First-principles data

Task: estimate the HSE06-D3(BJ)//r²SCAN+rVV10 result for the reaction Zr* + 4 F* + PMe3(g) → Zr vacancy + ZrF4(PMe3)(g) at a top Zr atom (originally bonded to already come out onto the surface, 6.4 Å from its site, and has 6 F) on fluorinated m-ZrO₂(-111), F areal density 18.0 × 10¹⁴ cm⁻² (rebuilt surface, 1.33 nm² simulation cell) (remark: not checked against measurements; the surface has many rebuilt forms, and lower ones may exist; the surface is metastable, as it has a lower form).
Answer: total reaction energy per atom removed 1.55 eV

Task: estimate the harmonic transition-state theory on r²SCAN+rVV10//rev-vdW-DF2 result for CH₃C(CH₂)C(CH₃)CH₂O* → CH₃C(CH₂)C(CH₃)CHO* + H* on Ru(10-15) (remark: the same calculation in rev-vdW-DF2 missed its lab check on barriers).
Answer: log10 of the forward rate constant in s⁻¹ at 200 °C 7.0, log10 of the forward rate constant in s⁻¹ at 300 °C 8.1, log10 of the forward rate constant in s⁻¹ at 400 °C 8.9 and log₁₀(k_−1/s⁻¹), reverse step, per site with θ = 1 for each reacting adsorbate, T = 300 °C -0.9

Q: What does r²SCAN+rVV10 give for the reaction [CHO2]* + MoO2Cl2 → Cl* + [CHO2]MoO2Cl* at a full inhibitor layer of HCOOH (bound by HCOOH → CHO2* + ½ H2; 5.6 per nm²) on bare TiN(100) (1.78 nm² cell) (remark: not checked against measurements; in the adsorbed product the ligand only bridges to the surface)?
A: The energy of the adsorbed products relative to the separated reactants is -0.28 eV.

Q: What does rev-vdW-DF2 give for the reaction HBr* → Br* + H* on Si-terminated ZrSi2(021) (axes c < a < b) (remark: not checked against measurements)?
A: The reaction energy at infinite separation of the adsorbed species is -2.02 eV.